1. amorphous SiO2 with 4.1 OH per nm², bis(cyclopentadienyl)cobalt adsorbed on a full inhibitor layer of acetic acid (bound by AcOH + OH* → C2H3O2* + H2O; 3.4 per nm²), less one molecule per cell,, 1.45 nm² cell: transition-state theory on optB88-vdW//r2SCAN+rVV10 (remark: not checked against measurements; one patch of a glass that a learned potential made; the slab has a lower form; with estimated vibrations) activation energy for molecular desorption from the Arrhenius equation at 250 °C 0.72 eV, log10 of the rate constant for non-dissociative desorption in s⁻¹ at 150 °C 7.5, log10 of the rate constant for non-dissociative desorption in s⁻¹ at 250 °C 9.2, log10 of the rate constant for non-dissociative desorption in s⁻¹ at 350 °C 10.3